According to DFT-PBEsol, CdZnAlIn3O8 (space group R3m) has a me* of 0.20 m0.